| compound | symmetry | case | functional | remark | result |
|---|---|---|---|---|---|
| V2Pt3 intermetallic | #139 | Ir substitutional on Pt (Ir_Pt) (next to 8 Pt and 4 V), 1-in-15 replacement | GGA-PBEsol | - | substitution energy 0.27 eV |
| Ti3Cu2AgS8 (titanium copper silver sulfide) | #166 | - | GGA-PBEsol | - | volume 17.6 Å³/atom |
| Y3CoTe (yttrium cobalt telluride) | #11 | (110) facet, 10.4-Å-thick slab | HSE | - | calculated band gap 0.00 eV |
| chalcopyrite silver aluminum telluride | - | Be substitutional on Ag, 1 in 10 | GGA-PBEsol | - | lattice constant a 6.235 Å; lattice constant c 12.20 Å; mean distance from the doped site to its 4 nearest neighbours 2.487 Å; change in volume per atom -0.766 % |
| TiAg2 intermetallic | #191 | (10-11) facet, 11.1-Å-thick slab | HSE | - | calculated band gap 0.00 eV |
| TaNiCu intermetallic | #187 | (11-20) facet, 4.1-Å-thick slab | GGA-PBEsol | - | surface energy 2.43 J/m2 |
| TiHfTaSe6 (titanium hafnium tantalum selenide) | #8 | 2D slab, layer count 2 | rVV10 | - | work function 5.16 eV |
| SrPtTeO6 (11-20) surface | #149 | 10.5-Å-thick slab | TM | - | ionization potential 5.75 eV |
| Ba2HfS2Se2 (100) surface | #139 | 12.3-Å-thick slab | TASK | - | ionization potential 4.36 eV |
| Ti3Fe8Al intermetallic | #156 | Mg substitutional on Ti (Mg_Ti) (next to 1 Al, 12 Fe and 3 Ti), 1-in-9 replacement | r²SCAN | doubtful | density of states within about 0.4 eV of the Fermi level 0.574 states/eV per atom; spin polarisation near the Fermi level -13.32 %; net spin moment of the cell 42.51 μB; largest spin moment on one atom 2.485 μB |
| HfTi3C2 | P63/mmc | neutral Hf-on-Ti antisite (3-fold site), 48-atom cell | r²SCAN | - | density of states within about 0.4 eV of the Fermi level 0.571 states/eV per atom |
| FrK2NbO4 (francium potassium niobium oxide) | #121 | - | vdW-DF-cx | - | hole mass (harmonic mean over directions) 2.680 m_e |